First-principles data

Task: estimate the r²SCAN result for the point defect B_C (5-fold site) in dimagnesium tricarbide (Mg₂C₃) in #12 (1-in-36 replacement).
Answer: lattice parameter a 4.750 Å, length of lattice vector b 4.706 Å, lattice parameter c 5.056 Å, average distance from the dopant site to its nearest neighbor 1.418 Å and volume change per atom 0.968 %